DFT-PBEsol predicts that Si-vacancy-assisted migration of Si-site Ga in 4H-carborundum (path: the lowest for long-range travel within one plane, charge -1) (remark: a rival form or path lies close; the pair may not be bound; the supercell may bias an open shell's anisotropy; not checked against measurements) has a lowest principal value of the elastic dipole difference, saddle point minus orientation-averaged ground state (positive = expansive) of 3.3 eV, a middle principal value of the elastic dipole difference between the transition state and the orientational average of the ground state, positive for expansion of 8.1 eV and a largest eigenvalue of ΔPij = Pij(saddle) − ⟨Pij(ground state)⟩ averaged over orientations (positive for lattice expansion) of 31.1 eV. DFT-r2SCAN gives Hᵢ diffusion in zinc-blende gallium monoarsenide [F4̄3m, #216] (path: the lowest for long-range travel, charge -1) (remark: this method missed its lab check) a lowest principal value of the elastic dipole difference, saddle point minus orientation-averaged ground state (positive = expansive) of -6.2 eV, a middle principal value of the elastic dipole difference between the transition state and the orientational average of the ground state, positive for expansion of -4.6 eV and a largest eigenvalue of ΔPij = Pij(saddle) − ⟨Pij(ground state)⟩ averaged over orientations (positive for lattice expansion) of 11.0 eV. DFT-HSE06 gives Al-vacancy-assisted migration of Al-site Ga in theta-aluminum(III) oxide (path: the lowest for long-range travel along one line, charge -3) (remark: a rival form or path lies close; not checked against measurements) a lowest principal value of the elastic dipole difference, saddle point minus orientation-averaged ground state (positive = expansive) of -5.6 eV, a middle principal value of the elastic dipole difference between the transition state and the orientational average of the ground state, positive for expansion of -4.5 eV and a largest eigenvalue of ΔPij = Pij(saddle) − ⟨Pij(ground state)⟩ averaged over orientations (positive for lattice expansion) of 6.5 eV. DFT-PBEsol predicts that Be migration by the interstitial mechanism in CuAu-I ordered InGaAs2 [P-4m2] (an ordered alloy, path: the lowest for long-range travel within one plane, charge +2) (remark: a rival form or path lies close; not checked against measurements) has a lowest principal value of the elastic dipole difference, saddle point minus orientation-averaged ground state (positive = expansive) of -1.1 eV, a middle principal value of the elastic dipole difference between the transition state and the orientational average of the ground state, positive for expansion of -0.9 eV and a largest eigenvalue of ΔPij = Pij(saddle) − ⟨Pij(ground state)⟩ averaged over orientations (positive for lattice expansion) of 1.9 eV.